Simulation summary

At the r2SCAN+rVV10 level, orthorhombic PbGe2Se3 in Cmcm (remark: doubtful: the cell and its end members may not have kept one structure) shows an energy of mixing from PbSe and GeSe in the P63/mmc structure of 21.73 meV/atom.